Calculated properties

hexagonal B$_{2}$Ti (P6/mmm, hexagonal), Rh diffusion by exchange with a vacancy, Ti-site substitutional–vacancy pair, vacancy also on the Ti site; RPBE on r²SCAN geometries (remark: not checked against measurements; may not be converged with the cell's size); impurity–vacancy binding energy (positive if attractive): 0.61 eV
Re adatom on a free-standing 1T-HfS$_{2}$ monolayer containing a single top-layer S vacancy, adsorption minimum, atom coming from beneath the sheet; r²SCAN+rVV10; electrons lost by Re according to Bader charge analysis: 0.02 e; shortest Re–S distance d$_{min}$: 2.30 Å; shortest Re–Hf distance d$_{min}$: 2.77 Å
V_O–N complex near the m-HfO$_{2}$(001)/a-SiO$_{2}$ interface, defect depth 1.5 Å from interface 1, host m-HfO$_{2}$; HSE (remark: one site in one model; a lower state of another sort isn't counted; not checked against measurements); passivation reaction energy (negative if exothermic) exchanging atoms with N2 molecules (Fermi level at mid-gap of monoclinic HfO2): -0.52 eV; passivation reaction energy (negative if exothermic) from NH3, releasing 3/2 H2 (Fermi level at mid-gap of monoclinic HfO2): 0.60 eV
non-crystalline Ga-Zn oxide of metal composition Ga:Zn = 1:2, O atom (of a hydroxyl; neighbours Zn at 1.91 Å (which has 4 O), Zn at 1.96 Å (4 O); H at 0.984 Å; 0.98 Å from the defect) at interstitial H (charge +1; as a hydroxyl; nearest metals Zn at 2.3 Å, Zn at 2.4 Å, Ga at 2.5 Å, Zn at 2.8 Å and Zn at 3.0 Å); HSE06 ΔSCF on r²SCAN geometries (remark: a learned potential made the glass; without the cell's charged background, about 0.2 eV higher per unit of positive charge); O 1s binding energy relative to the average for oxygen in the defect-free film: 0.57 eV
alpha-Al$_{2}$O$_{3}$, N$_{\mathrm{O}}$–Zn$_{\mathrm{Al}}$ complex, energetically preferred configuration in each charge state; HSE (remark: the supercell may bias an open shell's anisotropy; not checked against measurements); slope of defect formation energy vs. (001) biaxial tensile strain, charge state -1, Fermi level at VBM: -303 meV/%; minimum ∂E$_{form}$/∂ε over orientations, uniaxial tension along [100] with lateral relaxation, charge state -1, Fermi level at E$_{v}$: -108 meV/%; strain coefficient of the formation energy (tension positive) for uniaxial loading along [100] with free lateral relaxation, most positive over orientations, charge -1, Fermi level at E$_{V}$: -104 meV/%
β-Si3N4 (P63/m), As on N's site, 6h N site, charge -2, As relaxed off the site; r²SCAN; on-site force constant of As along the softest direction: 7.4 eV/Å²; As self-force constant in the principal direction of intermediate stiffness: 21.4 eV/Å²; largest eigenvalue of the on-site force-constant matrix of As: 30.8 eV/Å²
reactant complex (RC) for the abstraction Ga(C$_{2}$H$_{5}$)$_{3}$(g) + F(g) → Ga(CH$_{3}$CH)(C$_{2}$H$_{5}$)$_{2}$(g) + HF(g), S = 1/2; ωB97X-D3(BJ); d(C–H) for the bond broken by the reaction: 1.10 Å; C-H MBO (bond broken on reaction): 0.94; F-H bond distance (bond that forms during the reaction): 2.97 Å; Mayer bond order for the fluorine–hydrogen bond established in the course of the reaction: 0.00
Fe on Ga's site with added H near the interface of Al2O3 on GaN(0001), 3.4 Å into the GaN from interface 1, the Ga face, (0001), of GaN against Al2O3; HSE (remark: one site in one model; not checked against measurements); passivation reaction energy E$_{r}$ (products minus reactants) using H$_{2}$ molecules as the reference, with the Fermi level halfway between the GaN band edges: 0.42 eV
AlN, Sc$_{\mathrm{Al}}$–N$_{\mathrm{i}}$ complex, charge 0, spin 1/2, about Cs symmetry, nucleus: N with 4 Al at 1.87 to 1.90 Å, 2.74 Å from the atom with the most spin, mean of 2 alike; HSE (remark: the sign means little, as η is near 1); quadrupolar coupling constant C$_{Q}$ for nitrogen-14: 0.30 MHz; EFG asymmetry parameter η: 0.98
alpha-quartz O$_{2}$Si (P3$_{2}$21, trigonal), Ge$_{\mathrm{Si}}$–Hf$_{\mathrm{Si}}$ complex, charge -1, spin 1/2, about C1 symmetry, nucleus: O with 1 Si at 1.59 Å and 1 Ge at 1.81 Å, 1.81 Å from the atom with the most spin; PBEsol on HSE06 geometries (remark: a lower, rearranged state exists); ¹⁷O isotropic hyperfine coupling constant: -54.5 MHz; anisotropic ¹⁷O hyperfine coupling constant b (A∥ = a + 2b): -7.30 MHz; ¹⁷O quadrupolar coupling constant C$_{Q}$: -5.14 MHz; spin-up minus spin-down electron count in the atom's Voronoi cell: 0.050 electrons
polar Pca2_1 Hf$_{0.5}$Zr$_{0.5}$O$_{2}$(111) slab between the (0001) faces of two ruthenium electrodes shorted together, 6-cation-plane ordered-alloy film, hcp Ru electrodes strained to the film's in-plane lattice, abrupt monodomain model, P referenced to cubic fluorite, top electrode's interfacial plane replaced by Al, polarization directed away from the top interface; TASK on r²SCAN+rVV10 geometries (remark: not checked against measurements); out-of-plane electric field E$_{film}$ (negative if opposed to the polarization P): 6.0 MV/cm
reaction Ru(Me-amd)2(CO)2* → Ru(Me-amd)2(CO)* + CO* on Ru(0001) precovered with 5.0 O per nm², 1.59 nm² cell, Me-amd: N,N'-dimethylacetamidinate; harmonic transition-state theory on RPBE//rev-vdW-DF2 (remark: may be too fast, as any rise to the separated fragments isn't counted); common logarithm of the reaction probability per surface collision from the gas phase at 300 °C, layer blocking not included: -19.4
(01$\bar{1}$2) surface of InF$_{3}$, reaction In(N2H4)2* + 3 F* → In vacancy + InF3(N2H4)2(g) at a top In atom (originally bonded to 6 F), 1.17 nm² supercell; RPBE//r²SCAN+rVV10 (remark: not checked against measurements; a state may be metastable); ΔE$_{des}$ of the etch product: 2.17 eV
wurtzite GaN (P63mc), Fe on Ga's site next to interstitial Li, in its lowest form at each charge; DD-r²SCAN (remark: not checked against measurements); Ω$_{rel}$ at q = 0: 7.2 Å³; dE_f/dε for biaxial strain in the (001) plane, tension positive, q = 0: -139 meV/%; strain derivative of the defect formation energy for uniaxial stress along [100] (tensile strain positive), charge state 0, minimum over defect orientations: -61 meV/%; dE_f/dε for uniaxial stress ∥ [100] (ε > 0 in tension, q = 0, max. over orientations): -40 meV/%
SiH$_{2}$CH$_{3}$ on δ-Ni$_{2}$Si(100) in the b < a < c setting, Ni-terminated, precovered with CH$_{3}$ (7.6 nm⁻²), supercell area of 1.05 nm²; optB88-vdW//rev-vdW-DF2 (remark: the same calculation in rev-vdW-DF2 missed its lab check on clean surfaces; the surface itself rearranges; the layer rearranges into a higher form than its reference, and a lower one may exist; the search may have missed a lower arrangement of the layer); formation energy referenced to gas-phase CH$_{4}$, SiH$_{4}$ and H$_{2}$: 0.08 eV; ΔΔE_ads vs. clean surface (positive = weaker binding): 1.61 eV
non-crystalline In-Ga oxide of metal composition In:Ga = 1:2, O atom (bonded to 1 In and 2 Ga; 3.66 Å from the defect) at interstitial H (charge +1; as a hydroxyl; nearest metals Ga at 2.3 Å, In at 2.6 Å, In at 2.6 Å, Ga at 2.7 Å and Ga at 2.7 Å); HSE06 on r²SCAN geometries (remark: such values missed their lab check; a learned potential made the glass); ¹⁷O C_Q: 5.08 MHz
a-In–Ga–Zn–O with cation ratio In:Ga:Zn = 1:4:1, O atom (bonded to 1 Ga and 2 Zn; 3.30 Å from the defect) at an O vacancy holding one H (charge +1; as H on metal; the missing O was bonded to 3 Ga and 1 Zn; nearest metals Ga at 1.8 Å, Ga at 2.0 Å, Ga at 2.4 Å, Zn at 2.6 Å and Ga at 3.6 Å); LAK on r²SCAN geometries (remark: such values missed their lab check; a learned potential made the glass); ¹⁷O C_Q: 4.20 MHz
non-crystalline Ga-Zn oxide of metal composition Ga:Zn = 2:1, 12 non-hydroxyl O atoms (those within 4 Å of the defect) at interstitial H (charge -1; as a hydroxyl; nearest metals Ga at 2.4 Å, Zn at 2.7 Å, Ga at 2.8 Å, Ga at 3.0 Å and Ga at 3.0 Å); r²SCAN (remark: not checked against measurements; a learned potential made the glass; metals trap two of the electrons; without the cell's charged background, about 0.2 eV higher per unit of positive charge); initial-state contribution to the mean oxygen 1s binding-energy shift from the same atoms in the absence of the defect: -0.12 eV
gaseous Pt(vtms)(CO)2, name: dicarbonyl(vinyltrimethylsilane)platinum; ωB97X-D3(BJ); q$_{Hirshfeld}$(Pt): 0.21 e; Hirshfeld charge on the vinyltrimethylsilane ligand: -0.18 e; stockholder (Hirshfeld) charge on each carbon monoxide ligand: -0.02 e
previously adsorbate-free (110) face of rutile-structure GeO$_{2}$ loaded with 8.4 HF per square nanometer, removal of one surface atom as H2O(g), 1.07 nm² supercell; r²SCAN+rVV10 (remark: not checked against measurements; an upper bound; sensitive to the slab's thickness); E$_{rem}$, lowest value among the sites found, any ligands sourced from the surface: 1.00 eV
Ti5Si3 (P63/mcm), C migration by the interstitial mechanism, in the slowest direction, within the (001) plane; r²SCAN + harmonic transition-state theory (remark: not checked against measurements; a lower path may have been missed); common logarithm of the diffusion constant in m² s⁻¹ at 100 °C: -57.6; common logarithm of the diffusion constant in m² s⁻¹ at 400 °C: -34.3; common logarithm of the diffusion constant in m² s⁻¹ at 800 °C: -23.5; activation energy for diffusion from the Arrhenius slope at 400 °C: 3.86 eV; log10 of the diffusion pre-exponential factor D$_{0}$ (m²/s) at 400 °C: -5.4
HfSi growth by thermal ALD from sequential pulses of HfF$_{4}$ and SiH$_{3}$N(CH$_{3}$)$_{2}$ on Si-terminated HfSi(210) (indexed with b < c < a), doses: 10 Pa for 2 s then 100 Pa for 10 s, with 5 s purges; a mean-field microkinetic model on optB88-vdW//rev-vdW-DF2 (worse than guessing on published processes) (remark: this model missed its lab check; saturation is unsure, as dense layers rebuild the surface; no growth of HfSi, with solid C favoured; that may be false, as this functional puts deposition too far uphill; not yet steady); net growth per cycle (GPC) of Hf at 400 °C: 0.0050 atoms/nm²; net growth per cycle (GPC) of Si at 400 °C: 0.010 atoms/nm²
ferroelectric o-phase (Pca21) ZrO$_{2}$ (001) layer between two grounded Ti-terminated TiN (111) contacts, 8 cation monolayers, rocksalt TiN epitaxially strained to the ferroelectric, atomically sharp interfaces, monodomain, P referenced to the Fm-3m fluorite phase; LDA on r²SCAN+rVV10 geometries (remark: the same calculation in r2SCAN+rVV10 missed its lab check; a band edge is near the Fermi level in r2SCAN+rVV10, so carriers may spill into the film; electrons in the film probably pin an interface's barrier; includes any change in the interface's bonding); electron barrier with polarization pointing away from the electrode minus that with it pointing toward the electrode: 0.42 eV
TS geometry for migration of atomic oxygen into the CoSi$_{2}$(110) surface terminated by both Co and Si, O overlayer of areal density 4.9 nm⁻² (4 atoms per cell), most weakly held atom between its optimal sites on the surface and no more than 2.15 Å beneath it, remainder left adsorbed; rev-vdW-DF2; lower frequency of the two O modes orthogonal to the reaction coordinate in a rigid host: 409 cm^-1; frozen-host vibration frequency of the oxygen atom for the harder of its two modes transverse to the path: 652 cm^-1
4H-CSi (P6$_{3}$mc, hexagonal), pair made of vanadium at the Si position and a C vacancy, hexagonal (h) C site and quasicubic (k) Si site, spin moment 1 μB (q = +2) and 2 μB (q = +1), metastable at q = +1; HSE (remark: such barriers missed their lab check, and real ones can be far lower); height of the crossing point above the initial-state minimum in the configuration coordinate diagram, hole capture at q = +1: 0.00 eV; Marcus barrier for hole capture in charge state +1: 0.00 eV
WSi2 (I4/mmm), C trapped at a vacancy of W, C next to 5 Si, including the vacancy's formation, C taken from diamond, removed W referred to the pure element; r²SCAN+rVV10 on rescaled r²SCAN geometries (remark: not checked against measurements; vacancy energies converge slowly with the cell's size in this crystal); solution energy without ZPE correction: 6.09 eV
bare Co(0001), B atom (in BCl2; bonded to 2 Cl, and to 3 Co of the surface) of the adsorbed product of the step BCl3 → BCl2* + Cl*, coverage 1.19 per nm²; RPBE ΔSCF on r²SCAN+rVV10 geometries (remark: its lab check passed, but had no case like this; the product may have lower forms); B 1s core-level binding energy relative to E$_{F}$ (calibrated against one experimental peak): 190.59 eV
rock salt Al0.67Sc0.33N with Mg on 2.08% of the cation sites and Si on 2.08% of the cation sites, stress-free, one quasi-random Al30Sc16SiMgN48 cell; r²SCAN (remark: not checked against measurements); lattice constant a: 4.220 Å
the gas-phase dissociative electron attachment e⁻ + BMe2Ph → BMePh⁻ + CH3; B2GP-PLYP-D3(BJ)//ωB97X-D3(BJ) (remark: not checked against measurements; a ground state's spin is unsure); thermodynamic energy threshold E$_{thr}$ at 0 K: 3.96 eV
theta-TaN(0001) terminated by Ta, ordered monolayer of the amine C12H27N (R-NH2 → RNH2*, R = dodecyl), packing density 5.38 molecules/nm², 2 per supercell; r²SCAN+rVV10 on rev-vdW-DF2 geometries (remark: not checked against measurements); Φ$_{bare}$: 5.24 eV
Si$_{2}$Cl$_{6}$ adsorbed on the hydroxylated bixbyite In$_{2}$O$_{3}$ (111) surface (3.4 bridging OH nm⁻²), intact molecule, surface coverage 0.56 nm^-2; HSE06-D3//r²SCAN+rVV10 (remark: not checked against measurements; at best metastable, as a reacted form is lower in r2SCAN+rVV10; a bond of the surface opens); adsorption energy, negative when adsorption is favourable: -2.24 eV
a-In–Ga–Zn–O with cation ratio In:Ga:Zn = 5:1:6, O atom (of those within 4 Å) whose 1s level changes most at an O vacancy (charge +2); r²SCAN with half a core hole (remark: such values missed their lab check; a learned potential made the glass; some sites aren't minima in HSE06; some sites include a lasting rearrangement of the glass); mean O K-edge absorption centroid energy of the 3 O atoms bonded to 2 In and 1 Zn (window 528–548 eV, broadening 1 eV, energy scale calibrated to the measured peak of ZnO): 538.46 eV; E$_{centroid}$ (O K-edge XAS, 528–548 eV, 1 eV broadening, calibrated to expt. ZnO peak, avg. of the 3 sites bonded to 4 In): 538.01 eV; O K-edge XAS centroid (528–548 eV, 1 eV broadening, calibrated to the measured ZnO peak, averaged over the 5 O sites bonded to 1 In, 1 Ga and 2 Zn): 538.67 eV; mean O K-edge absorption centroid energy of the 5 O atoms bonded to 1 In and 3 Zn (window 528–548 eV, broadening 1 eV, energy scale calibrated to the measured peak of ZnO): 538.67 eV; O K-edge onset shift relative to the same atom without the defect, averaged over 28 sites: -0.38 eV; defect-induced shift of the O K-edge XAS onset for the same atom (lowest of 28 sites): -1.14 eV